{"compound": "Si2CN4", "space_group": "Aea2", "system": "-0.5% biaxial strain in the (001) plane", "method": "r²SCAN", "calculated band gap [eV]": 4.9}
{"compound": "AlBaSr₂", "space_group": "P4mm", "method": "PBEsol", "remark": "without LO-TO splitting", "top optical phonon [cm⁻¹]": 178}
{"compound": "Al4SnSiTe2", "space_group": "I-4", "system": "on the lattice of Al4SnSiSe2", "method": "r²SCAN", "remark": "doubtful", "static permittivity": 12}
{"compound": "Ga₂In₅As₇", "space_group": "I4̄m2", "method": "PET-OMAD-S (machine-learned potential)", "energy of formation [eV per atom]": -0.2}
{"compound": "BiAgSrBa", "space_group": "F4̄3m", "system": "(111) biaxial strain, ε = +3%", "method": "PET-OMAD-S (machine-learned potential)", "volume [Å³ per atom]": 35}
{"compound": "VMnInF₆", "space_group": "P312", "method": "rMGGAC", "net moment [μB per atom]": 0.8}
{"compound": "W₃RuO₈", "space_group": "Immm", "method": "r2SCAN+D3(BJ)", "remark": "doubtful: the cell and its end members may not have kept one structure", "energy of mixing from RuO2 and WO2 in the P42/mnm structure [meV/atom]": -79.99}
{"compound": "ordered Sc₀.₂₅Ga₀.₂₅Al₀.₅N", "space_group": "R3m", "system": "(0001) biaxial strain, ε = +0.75%", "method": "SOGGA", "volume [Å³ per atom]": 12}
{"compound": "Sn₂Mo₂LaC", "space_group": "P4/mmm", "method": "r²SCAN", "lowest optical phonon at the zone centre (negative if imaginary) [cm⁻¹]": 38.07}
{"compound": "GaNiLa", "space_group": "C2/m", "method": "HSE06", "calculated band gap [eV]": 0.0}
{"compound": "Hf3FeCo2Pt6", "space_group": "C2/m", "method": "HSE06", "remark": "doubtful", "energy of formation [eV per atom]": -1.0}
{"compound": "LaPdCu2", "space_group": "R3m", "method": "MN12-L", "density of states within about 0.2 eV of the Fermi level [states/eV per atom]": 0.496, "mean Fermi velocity [10⁵ m/s]": 4.306}
{"compound": "Cd₂MgTe₃", "space_group": "Cmc2₁", "method": "r²SCAN", "remark": "without LO-TO splitting", "top optical phonon [cm⁻¹]": 248}
{"compound": "Ru₆Hf₂C", "space_group": "Fm3̄m", "method": "PBEsol", "volume [Å³ per atom]": 14}
{"compound": "MgPbC₂O₆", "space_group": "R3̄", "system": "in the BaMgC₂O₆ lattice", "method": "HSE06", "mean distance to the nearest neighbour [Å]": 1.504, "mean distance from the Pb site to its 6 nearest neighbours [Å]": 2.651}
{"compound": "Mg₂NF", "space_group": "R3̄m", "method": "DD-r2SCANH", "calculated band gap [eV]": 3.3}